DFT results

[r2SCAN] (103) Be₂PbSiP₄ surface (I4̄): surface energy γ = 0.87 J/m^2
[r2SCAN] (101̄1) Bi₃Cu₂Sb₃O₁₄ surface (R3̄m): surface energy γ = 1.08 J/m^2
[PBEsol] Ni₃C (nickel carbide) (R3̄c), (101̄4) surface plane, nonmagnetic calculation: surface energy γ = 2.30 J/m^2
[r2SCAN] NaGeTe2 (P-1), (100) surface (remark: may be polar): surface energy γ = 0.20 J/m^2
[r2SCAN] Mn2Co4NiSiB2 (P4/mbm), (110) surface: surface energy γ = 2.54 J/m^2
[r2SCAN] (001) Ga₈GeO₁₄ surface (Pmc2₁) (remark: perhaps lowered by a distortion): surface energy γ = 1.05 J/m^2
[r2SCAN] (311) Ba₂BiScO₆ surface (Fm3̄m) (remark: may be polar): surface energy γ = 1.12 J/m^2
[r2SCAN+rVV10] (101) Ga₂BiSb surface (I4̄2d): surface energy γ = 0.70 J/m^2
[r2SCAN] (001) Sc₅O₆ surface (C2/m): surface energy γ = 1.46 J/m^2
[r2SCAN] YNiZn (P-62m), (21-31) surface, no spin: surface energy γ = 1.38 J/m^2
[r2SCAN] C14 TiZn2 (P63/mmc), (20-23) surface: surface energy γ = 1.85 J/m^2
[r2SCAN] (101) BaAg₂GeS₄ surface (I4̄2m): surface energy γ = 0.47 J/m^2